Calculated properties

Task: estimate the DD-r²SCANH with spin-orbit coupling result for ordered Mg₀.₂₅Zn₀.₇₅Se (space group I4̄2m, tetragonal).
Answer: calculated band gap 3.08 eV

Q: What does HSE06 give for Ca₂₁HgSn₆Te₂₈ (space group R3̄, rhombohedral)?
A: The calculated band gap is 1.04 eV.